DFT results

TaNb3BiAsP2 [Pmm2], 1 + 1 superlattice; DFT (PBE); calculated band gap 0.00 eV
ScSbTe3, sheet, two layers, turned 180°, Te over Sb; r²SCAN+D3(BJ) (remark: doubtful); ionization potential 3.49 eV
VCoCuAl [P4mm]; PET-OMat-S (machine-learned potential); energy of formation -0.22 eV per atom
TiCrN2 [P4/mmm], 1/1 SL; DFT (PBEsol); volume 8.9 Å³ per atom
Ca2ScReO6 [Fm-3m]; DFT (PBEsol); density 5.516 g/cm³; mean distance to the nearest neighbour 2.102 Å; lattice constant a 7.886 Å; mean distance from Ca to its 12 nearest neighbours 2.789 Å
K2SeBr3Cl3 [R-3m], 2/2 SL; r2SCAN meta-GGA; density 3.119 g/cm³; mean distance to the nearest neighbour 2.689 Å; lattice constant a 7.245 Å; lattice constant c 35.37 Å; mean distance from Br to its nearest neighbour 2.540 Å; mean distance from Cl to its nearest neighbour 2.448 Å
WSSe, two-dimensional crystal, 2L, θ = 0°, S-over-hollow registry; HSE06@PBE; calculated smallest direct gap 1.632 eV
KLaHfTiO6 [Pmm2], 2/2 SL; optB88-vdW (remark: doubtful); hole mass (harmonic mean over directions) 1.855 m_e
BaAl2Ga2 [I4/mmm], 1/1 SL; PBE+D4; density of states within about 0.4 eV of the Fermi level 0.295 states/eV per atom
TaWN [P3m1], 3/3 SL; DFT-LDA; density 17.09 g/cm³; mean distance to the nearest neighbour 2.146 Å; lattice constant a 2.900 Å; lattice constant c 15.16 Å; mean distance from Ta to its 3 nearest neighbours 2.162 Å; mean distance from W to its 3 nearest neighbours 2.138 Å
hydrophilite (calcium chloride); DFT (PBEsol); mean electron mass 0.89 electron masses
FeMnPdNi [Pmmm]; MACE-MPA-0 (machine-learned potential); bulk modulus 150 GPa
Pt2NiPdSi4 [Pm], 1/1 SL; DFT (PBEsol) (remark: doubtful: it includes the strain energy of another functional's geometry); energy of formation -0.65 eV per atom
Al2AsP [Pmmn], 2 + 2 superlattice; DFT (PBE); energy of formation -0.27 eV per atom
Li3PSe2S2 [Fmm2], 1/1 SL; mBJ; mean electron mass 1.35 electron masses
Co2Ni2SiGe3 [P1], 2/2 SL; DFT (PBE); energy of formation -0.33 eV per atom
Hf2PtGa [Pmmm]; LAK; density of states within about 0.4 eV of the Fermi level 0.721 states/eV per atom
InGaSeTe, sheet, two layers, parallel, Se over Te; rev-vdW-DF2 (remark: doubtful: the differences between the cells may be largely numerical noise or rounding); binding energy of the two layers 0.174 J/m²
InGaAsP [Pmm2], 3/3 SL; DFT (PBE); volume 25.0 Å³ per atom
GeSb2Se4, two-dimensional crystal, two monolayers stacked with a 180° twist, selenium above antimony; DFT-LDA; binding energy of the two layers 0.272 J/m²
Y2TaNbO8 [P2], 1/1 SL; HSE06@PBE; calculated band gap 5.56 eV
InGaSSe, two-dimensional crystal; PBEsol+D3; energy of formation -0.50 eV per atom
Bi2Se2Te, two-dimensional crystal, parallel bilayer, Se-on-Te stacking; vdW-DF-cx; ionization potential 5.65 eV
PdNiGe2 [Pmn21]; DFT-LDA; energy of formation -0.35 eV per atom
VS2, sheet; DFT-LDA; density of states within about 0.2 eV of the Fermi level 0.788 states/eV per atom; largest spin moment on one atom 0.000 μB
TaWSiGe [Pmm2], 2 + 2 superlattice; PW91; volume 16.3 Å³ per atom
BaSrMg4Bi4 [P-3m1], 2/2 SL; MACE-MPA-0 (machine-learned potential); energy of formation -0.60 eV per atom
Hf3Ti [P4/mmm]; RPBE; density of states within about 0.4 eV of the Fermi level 1.556 states/eV per atom
tungsten telluride (WTe2), two-dimensional crystal, 2L, θ = 0°, Te-over-hollow registry; rev-vdW-DF2 (remark: doubtful); binding energy of the two layers 0.310 J/m²
Ba2Bi [I4/mmm]; PET-OMAD-S (machine-learned potential); volume 43.2 Å³ per atom
AlGaP2 [P-4m2], 4/4 SL; DFT (PBEsol) (remark: doubtful); mean electron mass 0.37 electron masses
CaLa [P4/mmm], 3 + 3 superlattice; PBE+D3; volume 37.8 Å³ per atom